Computed values

## BaRu₂AsP (space group I4mm)
PET-OMAD-S (machine-learned potential) results
compression modulus: 84 GPa

## PbHg₂SnS₄ (space group Pmmm)
PET-MAD-S 1.6 (machine-learned potential) results
compression modulus: 62 GPa

## Zn2SnGeO6 (space group R3)
SevenNet-l3i5 (machine-learned potential) results
compression modulus: 179 GPa

## Tl2MnSnTe4 (space group I-42m)
hybrid DFT (HSE06) results
compression modulus: 21 GPa

## ZrTe (space group Fm-3m)
DFT (r2SCAN) results
compression modulus: 91 GPa

## Sr₂NiAu (space group P6₃/mmc)
DFT (PBEsol) results
compression modulus: 28 GPa

## MgSn₂CdTe₄ (space group P2/m)
DFT (PBEsol) results
compression modulus: 49 GPa

## PtBiS (space group P2₁3)
DFT (PBEsol) results
compression modulus: 112 GPa

## TiTaGe₂Si₂ (space group F222)
PET-OMat-S (machine-learned potential) results
compression modulus: 147 GPa

## Cs₂RbCrF₆ (space group Fm3̄m)
hybrid DFT (HSE06) results
compression modulus: 34 GPa

## SnGe (space group P21)
DFT (r2SCAN) results
compression modulus: 47 GPa

## CrIr₂ (space group C2/m)
MACE-MPA-0 (machine-learned potential) results
compression modulus: 296 GPa

## InAl₂Sb₃ (space group Imm2)
DFT-LDA results
compression modulus: 53 GPa

## Hg2Zn3STe4 (space group R3m)
Stillinger-Weber (force field) results
compression modulus: 52 GPa

## IrNi₃Ag₄ (space group R3m)
PET-OMat-S (machine-learned potential) results
compression modulus: 145 GPa

## Ir₇Ni (space group Fm3̄m)
SevenNet-0 (machine-learned potential) results
compression modulus: 333 GPa